PBEsol (partly with r²SCAN force constants) + T-matrix and Boltzmann transport predicts that the Zn(i) defect in zinc-blende aluminum phosphide (charge state +2, free-carrier scattering neglected) (remark: the same calculation in r2SCAN missed its lab check on dopants that give free carriers; the defect's scattering is probably a little low) has a defect concentration for a 10% reduction in lattice thermal conductivity at room temperature of 5e+18 cm⁻³ and a defect concentration for a 50% reduction in lattice thermal conductivity at room temperature of 8e+19 cm⁻³.
GGA-PBEsol predicts that the band of the scissor of CH2 bonded to two C (mixed with the antisymmetric deformation of CH3 bonded to C; one mode per cell) at the reacting site after the step O-H* + Si(nPr)Cl3 → O-Si(nPr)Cl2* + HCl on hydroxylated m-HfO2(-111) with 2.3 terminal and 2.3 bridging OH groups per nm² (slab model with a cell area of 1.3 nm²) (remark: such values missed their lab check in r2SCAN+rVV10; the product may have lower forms) has a harmonic frequency of 1414 1/cm.
HSE predicts that the Co(i) defect in cubic yttrium oxide (Ia-3) has a d_NN(Co–O) at q = -2 of 1.84 angstrom.
DD-PBE0 on HSE06 geometries gives Mo on Zn's site in wurtzite ZnO (P63mc) (charge +2, spin 1, about C3v symmetry, nucleus: Mo with 5 O at 1.91 to 2.19 Å, part of the defect and with the most spin) (remark: not checked against measurements) a C_Q(⁹⁵Mo) of 6.64 MHz.
HSE predicts that the Re(Si) defect in α-quartz silica (P3_221) (charge 0, spin 1/2, about C2 symmetry, nucleus: O with 2 Si at 1.61 Å, 3.89 Å from the atom with the most spin, mean of 2 alike) has an a_iso(¹⁷O) of -0.43 MHz, a ¹⁷O dipolar hyperfine coupling T (A∥ = a_iso + 2T) of -0.28 MHz, a ¹⁷O quadrupolar coupling constant C_Q of -5.49 MHz, an EFG asymmetry parameter η of 0.23, a Voronoi spin population of the atom of 0.001 electrons and a PAW-sphere p spin population of the atom of 0.001 electrons.
r²SCAN+rVV10 predicts that an N atom (in a molecule with no bond to the surface; bonded to 3 Si) of intact adsorbed trisilylamine on amorphous Al2O3 with 7.2 OH per nm² (coverage 0.90 per nm²) (remark: one small patch, and a learned potential made the glass; the surface is metastable, as it has a lower form) has a d_min(N–Si) of 1.73 angstrom, a maximum N–Si bond length of 1.74 angstrom and a height relative to the topmost heavy atom of the surface before adsorption of 0.7 angstrom.
PBEsol with a finer k-mesh on r²SCAN+rVV10 geometries predicts that a shorted capacitor of monoclinic (P21/c) HfO2 (001) between O-ended RuO2(100) electrodes (8 cation planes thick, clamped to the polar phase's lattice, twofold axis a along the polar phase's long axis, rutile RuO2 strained to fit the film, single domain) (remark: not checked against measurements; an electrode reconstructed; an interface reacted; an energy is sensitive to spin; an electrode reconstructed in the reference capacitor) has a ΔE vs. the same capacitor with a polar film of -11 meV per formula unit.
r²SCAN gives an In atom (bonded to 6 O; 3.88 Å from the defect) at interstitial H (charge -1; as H on metal; nearest metals In at 1.7 Å, In at 2.0 Å, In at 3.1 Å, In at 3.5 Å and Ga at 3.7 Å) in amorphous indium gallium zinc oxide with an atomic ratio of In:Ga:Zn = 10:1:1 (remark: such values missed their lab check, which had only other elements; a learned potential made the glass; usually not the lowest form at this charge) a ¹¹⁵In quadrupolar coupling constant C_Q of 178 MHz and an EFG asymmetry parameter η of 0.62.
LAK on r²SCAN geometries predicts that a Ga atom (bonded to 5 O; 3.38 Å from the defect) at an O vacancy holding one H (charge +1; as H on metal; the missing O was bonded to 2 In and 2 Ga; nearest metals Ga at 1.8 Å, Ga at 2.6 Å, In at 2.7 Å, Ga at 3.5 Å and Ga at 3.5 Å) in amorphous InGaO_x (In/Ga = 2/1) (remark: such values missed their lab check; a learned potential made the glass; includes a lasting rearrangement of the glass) has a ⁷¹Ga C_Q of -15.4 MHz.
HSE06 ΔSCF on r²SCAN+rVV10 geometries gives a C atom (bonded to H, 2 C and Pt; one of 2 alike) of intact adsorbed Pt(MeCp)Me3 on bare Si(100), with buckled dimers (p(2×2)) (coverage 0.85 per nm²) (remark: not checked against measurements; partly dissociated, with a bond stretched by over 18%; at best metastable, as a reacted form is lower) a core-level C 1s binding-energy shift (relative to C bonded to H, 2 C and Pt in gaseous Pt(MeCp)Me3, a mean over 2 such atoms) of -0.41 eV.
HSE predicts that Cr on Hf's site in HfZrO4 (Pc) (polar orthorhombic phase, Hf and Zr in alternate (001) planes, charge +1, spin 1/2, about C1 symmetry, nucleus: O with 2 Zr at 2.12 to 2.39 Å, 1 Cr at 2.13 Å and 1 Hf at 2.26 Å, 2.13 Å from the atom with the most spin) (remark: may be spin-contaminated) has a ¹⁷O HFC principal value A_ii (lowest in magnitude) of 1.99 MHz, a ¹⁷O A-tensor eigenvalue of intermediate magnitude of -2.69 MHz, an oxygen-17 hyperfine interaction tensor eigenvalue farthest from zero of 7.87 MHz and a core-polarization contribution to the ¹⁷O isotropic hyperfine coupling constant of -1.07 MHz.
transition-state theory on HSE06-D3(BJ)//r²SCAN+rVV10 with a ωB97M-V cluster correction predicts that the etch step (*Ge)2Ge(OH)2 + HF(g) → (*Ge)GeF(OH)2 + *GeH (HF breaking the Ge-Ge back bond; once the site has reacted with 1 H2O) on (111) surface of germanium with every outermost atom terminated by a single hydrogen atom (lateral cell size: 1.25 nm²) (remark: r2SCAN+rVV10 missed its lab check on barriers; a higher saddle may lie on the way) has a log10 of the reaction rate per free site in s⁻¹ from the gas phase at 1 Torr and 25 °C of -20.1, a log10 of the reaction rate per free site in s⁻¹ from the gas phase at 1 Torr and 250 °C of -10.4, a log10 of the reaction rate per free site in s⁻¹ from the gas phase at 1 Torr and 600 °C of -5.1, a decadic logarithm of the barrier-crossing rate constant in s⁻¹ from the adsorbed state at 25 °C of -18.3, a decadic logarithm of the barrier-crossing rate constant in s⁻¹ from the adsorbed state at 250 °C of -4.9 and a decadic logarithm of the barrier-crossing rate constant in s⁻¹ from the adsorbed state at 600 °C of 2.3.
r²SCAN predicts that interstitial H in amorphous Sn-Zn oxide (Sn:Zn = 2:1) (charge +1, as a hydroxyl whose O is bonded to Zn at 2.00 Å, Zn at 2.01 Å, Zn at 2.08 Å, with the next O 2.21 Å from H) (remark: a learned potential made the glass; this method's wavenumbers just missed their lab check) has a harmonic O–H stretch wavenumber of 3567 1/cm, an oxygen–hydrogen bond length of 0.976 angstrom and a Bader charge of the hydrogen atom of 0.61 e.
DD-PBE0 on HSE06 geometries predicts that the Ba(Zr) defect in monoclinic zirconia (P2_1/c) (charge -1, spin 1/2, about C1 symmetry, nucleus: Zr with 7 O at 2.01 to 2.74 Å, 2.74 Å from the atom with the most spin) (remark: this charge is never the stable one; the isotropic part is numerically unsure by about 3 MHz; the isotropic part lacks core polarization) has an isotropic ⁹¹Zr HFCC of 9.21 MHz.
TASK on r²SCAN geometries predicts that β-phase Ga2O3 (C2/m) doped on Ga sites to Ta/(Ta + Ga) = 2.5 at.% (9.5×10²⁰ Ta atoms/cm³) (r2SCAN cell dimensions of the dopant-free crystal, periodic neutral dopants on 6-coordinate sites with O ligands, local point group m, spin-orbit effects excluded) (remark: the same calculation in HSE06 missed its lab check) has a calculated ΔE_g (undoped host, same electron density, jellium background) of -0.034 eV, an absorption-edge upshift ΔE (undoped host + jellium, same electron concentration n) of 0.953 eV, a Drude effective mass of the pure host with as many conduction electrons on a homogeneous positive background of 0.437 m_e and an unscreened Drude plasma energy with the dopants replaced by jellium at the same free-electron density of 1.73 eV.
r²SCAN+rVV10 gives an individual Al adatom at the Os(0001) B-step with triangular microfacets (remark: this method missed its lab check on barriers) a diffusion barrier for hops on the terrace above the step of 0.284 eV, an energy barrier for hops parallel to the step, at its lower edge of 0.202 eV, an interlayer hopping barrier E_a, upper step edge → lower terrace of 0.379 eV and a step-edge (Ehrlich–Schwoebel) barrier for interlayer hopping, descent saddle minus terrace saddle of 0.289 eV.